Computed values

TlHgInBrCl5 [P1, #1] by LAK → electron effective mass m* 0.94 mₑ
AsNbO4 [P-1, #2], 2D sheet, thickness 1 layer by HISS+SOC → electron effective mass m* 1.88 mₑ
Na2TiTeO6 [R-3, #148] by DFT-HSE06 → electron effective mass m* 0.54 mₑ
perovskite YGaO3 by HLE16 → electron effective mass m* 0.56 mₑ
K4InCl5 [I4/m] by DFT-r2SCAN → electron effective mass m* 0.62 mₑ
FeTa2O6 [C2/m] by r2SCAN+rVV10 → electron effective mass m* 1.81 mₑ
SnGeSe3 [P2_1/c, #14] by r2SCAN+rVV10 → electron effective mass m* 0.56 mₑ
CdCl2 [R-3m], sheet, 3 layers by r2SCAN+D3(BJ) → electron effective mass m* 0.40 mₑ
Sb2SSe2 [R3m], sheet, 1 layer by HSE06+D3 → electron effective mass m* 0.13 mₑ
InSbSSe2 [P3m1, #156], 2D sheet, 2L by rVV10 → electron effective mass m* 0.19 mₑ
PbCd3Se2Te2 [Pmm2, #25] by WC → electron effective mass m* 0.21 mₑ
C3Sn3Si2 [Cm] by PBEsol+D3(BJ) → electron effective mass m* 0.54 mₑ